With r²SCAN, we obtain for BaRa2Al3Si3H3 (space group R3, rhombohedral) a strong-absorption onset (α = 10 μm⁻¹) of 1.532 eV, a reflectance R at λ = 589 nm of 42.83 %, a 589 nm refractive index of 4.427, an extinction coefficient k at 589 nm of 1.234, a 193 nm refractive index of 0.920 and an extinction coefficient k at 193 nm of 1.718.
With PBEsol, we obtain for Sr2AgCuO4 (space group P4/mmm) a length of lattice vector a of 5.705 Å, a c of 3.385 Å, a density ρ of 6.189 g/cc, a mean nearest-neighbour distance of 2.118 Å and an average distance from Sr to its 8 nearest neighbors of 2.635 Å.
Calculations on MgBiO3 (space group R-3) with PBEsol yield a C13 of 77.74 GPa, a C33 of 194.6 GPa, a C44 of 64.76 GPa, a Poisson's ratio (Voigt–Reuss–Hill average) of 0.274, a polycrystalline longitudinal sound velocity of 5.550 km/s and a S-wave velocity of the polycrystalline material of 3.095 km/s.
Calculations on the (001) surface of Co8Al (space group I4/mmm) (5.2 Å film) with r²SCAN yield a surface energy per unit area of 2.4 J m-2.
Calculations on a (10-10) slab of YPt2Sn (approximately 12 Å thick, with Au on the outermost Pt sites) with HSE06 yield a workfunction of 3.6 eV.
With PBEsol, we obtain for Mn-site Bi (Bi_Mn) in G-phase MnAl12 (1 of 4 replaced) a N(E) within ~0.4 eV of E_F of 0.388 states/eV per atom.
Calculations on TiSiO4 (space group P2_1/c, monoclinic) with HISS yield a computed band gap E_g of 4.0 eV.
With HSE06, we obtain for NbIrCuAl (1 1 0) (space group F-43m, cubic) (t_film = 8.7 Å) a workfunction of 4.7 eV.
With optB88-vdW, we obtain for Sn-site Li (Li_Sn) in L12 Pt3Sn (space group Pm-3m, cubic) (1 of 8 replaced) (remark: doubtful: it includes the strain energy of another functional's geometry) a substitution energy of -0.5 eV.
With HSE06, we obtain for Al-site Hg (Hg_Al) (site 4 of 4) in Ag5Cu2Al7 (space group P-6m2, hexagonal) (14.3% Hg substitution) (remark: doubtful: differences from other cells or methods may come from unequal k-meshes, smearings or other settings) a N(E) within ~0.4 eV of E_F of 0.232 states/eV per atom.
With rev-vdW-DF2, we obtain for a 2D sheet of α-TiCl3 (space group R-3, rhombohedral) (1L nanosheet) a N(E) within ~0.2 eV of E_F of 0.699 states/eV per atom, a spin polarization P close to the Fermi level of 99.93 % and a highest spin moment of any atom of 0.834 μ_B.
Calculations on Ti3Ru4Al (space group I4/mmm, tetragonal) with PBEsol+DMFT yield a max. long-lived d moment (PM state) of 0.037 μ_B, a maximum instantaneous local moment of a d shell of 1.543 μ_B and a mass enhancement factor of 1.098.
With PBEsol, we obtain for a neutral vacant Ta site (Va_Ta) (site 1 of 2) in TaWMoP3 (space group Pmm2, orthorhombic) (48-site supercell) a N(E) within ~0.4 eV of E_F of 0.361 states/eV per atom.
With PET-OMat-S (machine-learned potential), we obtain for NiWP2 (space group P6_3/mmc, hexagonal) an enthalpy of formation of -0.4 eV atom⁻¹.
With r²SCAN, we obtain for a neutral vacant Co site (Va_Co) in CoIn6 (space group P4/mmm, tetragonal) (28-site supercell) an average outward movement of the atoms coordinating the defect site of 0.000 Å and a maximum host-atom displacement of 0.135 Å.
Calculations on a neutral vacant N site (Va_N) in Sr2NiAuN (space group P4/mmm, tetragonal) (pure-element reservoirs, 30-atom supercell) with PBEsol yield a formation energy of 3.1 eV.